DFT results

Sc₂Au₂Sn(201) surface in P4/mbm
functional: r²SCAN
surface formation energy: 1.11 J m⁻²

Na4Ti5O12 in Cm
functional: r²SCAN
magnetic moment: 0.00 μB per atom

K3Au5Pb in Imma, (101) surface
functional: the study of adsorption in HSE06 (starting from r2SCAN's structures)
Ead of H using HSE06: -0.49 eV

wurtz-stannite Ag₂CdSiS₄(010) surface
functional: band alignment in G0W0 (on r2SCAN's bands)
G0W0 ionization potential of the most stable surface: 6.53 eV
EA (G0W0): 4.17 eV

NaCa₂GeO₄F in P1
functional: HSE06
calculated Eg^dir: 5.35 eV
theoretical density: 3.39 g/cc
ΔE vs. competing phases: 20 meV per atom

Zr₅Rh₂In₄(130) surface in Pbam
functional: r²SCAN
vacuum work function: 4.03 eV

BaCu₂Ga(0001) surface in R3̄m
functional: r²SCAN
ΔE_ads of undissociated NH₃ at the r²SCAN level: -0.72 eV

RbKMn₂Ga₄(PO₄)₆·4H₂O in C2
functional: r2SCAN+U
shear modulus: 32 GPa
Young's modulus of elasticity: 84 GPa

Cu₆AlGe in Pmm2
functional: r²SCAN
bulk modulus B0: 148 GPa

1T-ZrS2 in P-3m1
functional: r2SCAN+D4
exfoliation energy normalised by in-plane area: 13.6 meV/Å^2
isolated-layer ionization energy IE (work function if metallic): 6.792 eV
net sheet magnetisation of a free-standing layer: 0 μB per nm²
calculated difference between the minimum direct gap and the fundamental band gap of the freestanding monolayer: 0.47 eV
calculated band gap increase from bulk to freestanding monolayer: 0.30 eV

In₂Ti₂O₇ in Fd3̄m
functional: G0W0 with spin-orbit coupling
calculated bandgap: 2.05 eV

ordered Sr₀.₉₃₇₅Ca₀.₀₆₂₅SnO₃ in I4̄2m
functional: HSE06
heat of formation: -2.27 eV per atom

Fe₂CoB₂ in P4/mbm
functional: r²SCAN
bulk modulus B0: 243 GPa

gallium sesquisulfide (Ga₂S₃) in R3̄m
functional: r2SCAN+D4
theoretical density: 4.14 g/cc
ΔE vs. competing phases: 150 meV per atom
measured: Ga2S3 (β): density = 3.63 g/cm³ (300 K)

niobium dioxide (NbO₂) in P2₁/c
functional: HSE06
heat of formation: -2.65 eV per atom
measured: NbO2 (I41/a): formation enthalpy = -799 kJ/mol, or -2.76 eV/atom (298 K)

Cd2TeBr3 in P21/c
functional: r2SCAN+D4
volume: 31.8 Å3/atom